Computed values

* cobalt monotelluride (CoTe) [P6_3/mmc]: DFT-r2SCAN heat of formation -0.04 eV/atom; vs experimental value: formation enthalpy -39 kJ/mol (298 K)
* MnNi4 [I4/m]: DFT-r2SCAN heat of formation -0.11 eV/atom